KS2Sb (P1, no. 1) | DFT (r2SCAN) | bulk modulus 9 GPa